Simulation summary

At the rev-vdW-DF2 level, Rh(cod) adsorbed on Rh(111) precovered with 4.0 N per nm² (1.01 nm² cell, cod: 1,5-cyclooctadiene) shows a shortest bond between an Rh atom of the adsorbate and an Rh atom of the surface of 2.70 Å, a max. Rh-C bond length (adsorbate) of 2.21 Å and a maximum C-C bond length within the adsorbate of 1.54 Å.